Task: estimate the rev-vdW-DF2 result for Ag in place of one Mo atom 0.7 Å below the Mo(111) surface (remark: this method missed its lab check on pure metals).
Answer: formation energy of substitutional Ag on the Mo site (referenced to the elemental solids) 0.94 eV and segregation energy relative to the equivalent site 5.2 Å below the surface (negative if this site is favored) -1.22 eV

Task: estimate the r2SCAN+rVV10 on rescaled rev-vdW-DF2 geometries result for Ru_Ta defect at a depth of 0.6 Å in N-terminated ε-TaN(10-11) (remark: the same calculation in rev-vdW-DF2 missed its lab check on pure metals).
Answer: formation energy of substitutional Ru on the Ta site (referenced to the elemental solids) 2.16 eV and segregation energy relative to the equivalent site 3.7 Å below the surface (negative if this site is favored) -2.31 eV

Task: estimate the r2SCAN+rVV10 on rescaled rev-vdW-DF2 geometries result for the Sc_Ni defect 0.1 Å beneath the Ni/Si-terminated (010) surface of NiSi (axes b < a < c, Sc relaxes off the site) (remark: the same calculation in rev-vdW-DF2 missed its lab check on pure metals; metastable, as a structure with a displaced host atom lies lower).
Answer: substitution energy ΔE_sub (Sc source: solid Sc, Ni sink: bulk ferromagnetic Ni) -0.91 eV and segregation energy relative to the equivalent site 5.0 Å below the surface (negative if this site is favored) -3.13 eV

Q: What does rev-vdW-DF2 give for Sc in place of one Mo atom 1.2 Å below the Si-terminated hexagonal MoSi2(10-11) surface (remark: this method missed its lab check on pure metals)?
A: The formation energy of substitutional Sc on the Mo site (referenced to the elemental solids) is -0.43 eV and the segregation energy relative to the equivalent site 4.6 Å below the surface (negative if this site is favored) is -0.80 eV.

Task: estimate the r2SCAN+rVV10 on rescaled rev-vdW-DF2 geometries result for Ag in place of one Si atom 0.7 Å below the Si/Ti-terminated TiSi(210) surface (axes b < c < a) (remark: the same calculation in rev-vdW-DF2 missed its lab check on pure metals).
Answer: formation energy of substitutional Ag on the Si site (referenced to the elemental solids) 2.58 eV and segregation energy relative to the equivalent site 5.0 Å below the surface (negative if this site is favored) -0.04 eV

Q: What does rev-vdW-DF2 give for substitutional Zr at the Ni site 4.3 Å below the Al-terminated NiAl(100) surface (remark: this method missed its lab check on pure metals; the clean slab may be magnetic)?
A: The substitution energy ΔE_sub (Zr source: solid Zr, Ni sink: bulk ferromagnetic Ni) is 2.68 eV.

Q: What does BEEF-vdW on rescaled rev-vdW-DF2 geometries give for Hf-for-Si substitution at one site 5.1 Å below the Si-terminated C49-TiSi2(021) surface (axes a < c < b) (remark: the same calculation in rev-vdW-DF2 missed its lab check on pure metals; the real surface would probably be partly covered by its own adatoms)?
A: The formation energy of substitutional Hf on the Si site (referenced to the elemental solids) is 1.92 eV.

Q: What does BEEF-vdW on rescaled rev-vdW-DF2 geometries give for one Ir-for-Si substitution 1.9 Å deep in NbSi2(10-12) with Si termination (remark: the same calculation in rev-vdW-DF2 missed its lab check on pure metals)?
A: The formation energy of substitutional Ir on the Si site (referenced to the elemental solids) is 0.88 eV and the segregation energy relative to the equivalent site 4.1 Å below the surface (negative if this site is favored) is -0.58 eV.

Task: estimate the BEEF-vdW on rescaled rev-vdW-DF2 geometries result for Sn substituting for one Ti atom at a depth of 5.1 Å in Si/Ti-terminated Ti5Si3(0001) (remark: the same calculation in rev-vdW-DF2 missed its lab check on pure metals).
Answer: formation energy of substitutional Sn on the Ti site (relative to bulk solid α-Sn and Ti) 2.16 eV